Computed values

SnMoS2Se2 (space group P3m1) / rev-vdW-DF2 / lattice constant a 3.551 Å / c-axis lattice parameter 12.07 Å / density ρ 5.501 g/cm³ / mean distance to the closest neighbouring atom 2.552 Å
α′-CoFe / DFT (PBEsol) / formation energy 0.0 eV per atom
Sc₃InN₄ (space group #221) / r2SCAN meta-GGA / VRH shear modulus G 144.4 GPa / Young's modulus (Voigt–Reuss–Hill average) 351.1 GPa / C11 369.3 GPa / C12 123.8 GPa / C44 161.0 GPa
trigonal tellurium (space group #152), +1% isotropic strain within the (10-10) plane / SevenNet-0+D3(BJ) (machine-learned potential) (remark: doubtful) / E(ε) − E(0) 0.285 meV atom⁻¹ / mean biaxial stress (tension positive) 0.153 GPa
KNbH3 (space group Pm-3m), +2% biaxial strain in the (111) plane / r2SCAN meta-GGA / V/N 13 Å3/atom
HfNiGe₂Si₂ (space group #22) / DFT (PBE) / average DOS within approximately ±0.2 eV of the Fermi level 0.569 states/eV per atom
Ni3Pb2S2 (space group R-3m), +3% biaxial strain in the (0001) plane / DFT (PBE) (remark: doubtful: the gap is so narrow that the bands may be crossed or inverted) / computed Eg (direct) 0.184 eV
ScNi₄Sb₂ (space group #136) / DFT (PBE) / V/N 16 Å3/atom